Calculated properties

* 2H-AlN, hafnium substituting for aluminum (Hf_Al), charge -1, spin 1, about Cs symmetry, nucleus: Al with 4 N at 1.87 to 1.91 Å, 5.35 Å from the atom with the most spin, mean of 2 alike: DD-PBE0 on HSE06 geometries (remark: the ground state is unsure; the isotropic part lacks core polarization) isotropic ²⁷Al hyperfine coupling a 11.6 MHz, axial ²⁷Al hyperfine coupling b (A∥ = a + 2b) 0.56 MHz
* zinc-blende InP (F-43m), O on P's site next to a vacancy of In, charge -1, spin 1/2, about Cs symmetry, nucleus: P with 3 In at 2.51 to 2.53 Å, 3.98 Å from the atom with the most spin, mean of 2 alike: DD-PBE0 on HSE06 geometries net spin on the atom (in its Voronoi cell) 0.032 electrons
* decomposition of surface-bound HCOOH to surface-bound CHOH and O on Ru(0001) with 5.9 coadsorbed Cl atoms per nm², lateral cell area: 1.02 nm²: rev-vdW-DF2 (remark: this method missed its lab check on clean surfaces' barriers; an adsorbed state may be short-lived) reverse activation barrier from the separately adsorbed products 0.91 eV
* α-cristobalite SiO2(101) slab with 4.9 single Si–OH groups per square nanometer of surface, reaction O-SiHMe2* + NH3 → O-SiMe2(NH2)* + H2 (co-reactant's ligand exchange; following O-H* + SiH2Me2 → O-SiHMe2* + H2; the grafted Si is bonded to one O of the surface), lateral cell size 1.63 nm²: HSE06-D3(BJ)//r²SCAN+rVV10 with a CCSD(T) cluster correction (remark: not checked against measurements) adsorption energy before reaction (negative if bound) -0.66 eV, reaction energy (from the separated reactants to the separated products) -0.85 eV, reaction energy (from the separated reactants to the adsorbed products, before desorption) -0.92 eV, desorption energy of the gaseous product 0.07 eV